PET-OMAD-S (machine-learned potential) predicts that a neutral C vacancy (next to 3 Ta and 3 Ti) in Ti2WTa3C6 (No. 2) (24-atom host supercell, chemical potentials taken from the elemental phases) has a ΔE_f of 0.76 eV.
r²SCAN gives a (1 1 0) slab of Al5Ti4 (No. 139) (film 6.1 angstroms in thickness) a workfunction of 4.43 eV.
PET-OMat-S (machine-learned potential) gives RhMo2Ti2 (No. 139) a lowest q = 0 optical phonon frequency ν_opt (minus sign if imaginary) of 119.1 cm-1.
PET-OMat-S (machine-learned potential) gives Y5CuIn4 (P4/mmm) (remark: without LO-TO splitting) a maximum zone-center phonon frequency (no LO-TO splitting) of 146 cm-1.